DFT results

r2SCAN+rVV10 with HSE06 band edges predicts that a H_i center in PdGeS3 (C2/m) (optimal growth conditions for forming the defect) has a defect formation energy at the valence band maximum (q = +1) of -0.03 eV and a defect formation energy at the valence band maximum (q = -1) of 3.75 eV.
r2SCAN+rVV10 with HSE06 band edges predicts that a V_Pb center in clausthalite (lead monoselenide) (optimal growth conditions for forming the defect) has a defect formation energy at the valence band maximum (q = 0) of 0.62 eV, a defect formation energy at the valence band maximum (q = -1) of 0.62 eV and a defect formation energy at the valence band maximum (q = -2) of 0.62 eV.
r2SCAN with HSE06 band edges gives a V_Ba center in Ba2LaBiO6 (C2/m) (optimal growth conditions for forming the defect) a defect formation energy at the valence band maximum (q = +4) of 1.13 eV, a defect formation energy at the valence band maximum (q = +2) of 1.97 eV, a defect formation energy at the valence band maximum (q = +1) of 2.79 eV and a defect formation energy at the valence band maximum (q = -2) of 5.88 eV.
r2SCAN with HSE06 band edges gives an As_Si center in tetragonal silicon(IV) sulfide (optimal growth conditions for forming the defect) a defect formation energy at the valence band maximum (q = +1) of -0.74 eV, a defect formation energy at the valence band maximum (q = 0) of 1.19 eV, a defect formation energy at the valence band maximum (q = -1) of 3.44 eV, a defect formation energy at the valence band maximum (q = -2) of 7.75 eV and a defect formation energy at the valence band maximum (q = -3) of 12.29 eV.